First-principles data

Crystal  Space group  Method  Remark  Bulk modulus [GPa]
C$_4$H$_8$N$_2$S$_2$  C2/c, monoclinic  rVV10  -  16
VCsCl$_6$  F$\bar{4}$3m, cubic  PET-OMat-S (machine-learned potential)  -  5
Ga$_2$ZnLu$_9$  Cmmm, orthorhombic  r²SCAN  -  58
Ge$_{13}$C$_3$  R3m, rhombohedral  PET-MAD-S 1.6 (machine-learned potential)  -  87
Cu$_9$ScY$_2$  R$\bar{3}$m, rhombohedral  SevenNet-0 (machine-learned potential)  -  102
Ca6SnSiNF  F-43m  HISS  -  52
Pd$_3$Se$_2$  R32, rhombohedral  HSE06  -  94
W$_4$SO$_7$  R3, rhombohedral  PET-OMat-S (machine-learned potential)  -  205
Ga4TeSe5  C2  GGA-PBEsol  -  68
MoRu$_2$TiN$_4$  P$\bar{3}$m1, trigonal  SevenNet-0 (machine-learned potential)  -  372
Ba2SBr2  R-3m  rev-vdW-DF2  -  18
FeCuCaP$_2$  I$\bar{4}$m2, tetragonal  GGA-PBEsol  not the ground state  106
Pt6PbAl  P4/mmm  GGA-PBEsol  -  222
SbSeBr  P6$_3$mc, hexagonal  MACE-MPA-0+D3(BJ) (machine-learned potential)  -  20
MoAs  Cmcm  r²SCAN  -  191
Pb$_2$Mn  I4/mcm, tetragonal  r²SCAN  not the ground state; doubtful  46